{"compound": "KI", "space_group": "Fm-3m, no. 225", "method": "PBEsol", "average ε_∞": 2.949, "long-wavelength index of refraction (isotropic average)": 1.717, "birefringence (n_e − n_o)": 0.000, "experiment": "electronic permittivity 2.7 (cubic), refractive index 1.673 (at 500 nm)"}
{"compound": "Pb2SrTe3", "space_group": "Immm, no. 71", "method": "PBEsol", "average ε_∞": 15.97, "long-wavelength index of refraction (isotropic average)": 3.996}
{"compound": "CuBa2LiP2", "space_group": "P-6m2, no. 187", "method": "HLE16", "average ε_∞": 7.792, "long-wavelength index of refraction (isotropic average)": 2.791}
{"compound": "Sr4PoS3", "space_group": "Pm-3m, no. 221", "method": "PBEsol", "average ε_∞": 5.427, "long-wavelength index of refraction (isotropic average)": 2.330, "birefringence (n_e − n_o)": 0.000}